DFT results

1. amorphous InGaZnO₄, O atom (neighbours Ga at 1.85 Å (which has 4 O), In at 2.10 Å (5 O), In at 2.14 Å (5 O)), pristine, quenched model 4, 1 eV broadening, energies calibrated against the measured ZnO peak: r2SCAN with half a core hole (remark: such values missed their lab check; a learned potential made the glass) rising-edge energy at 0.25 Mb in the O K-edge absorption spectrum 532.02 eV, intensity-weighted mean energy of the O K-edge absorption (528–548 eV) 538.50 eV, energy of the sole O K-edge XANES peak 536.0 eV